bare α-Al2O3(0001), ordered monolayer of the thiol C11H24OS (R-SH → RS* + H*, R = 11-hydroxyundecyl, H* on a surface anion), 5.11 molecules per nm², 1 per cell by optB88-vdW on rev-vdW-DF2 geometries (remark: not checked against measurements) → reaction energy per molecule relative to the uncoated surface and gas-phase molecules (negative = favorable) -2.80 eV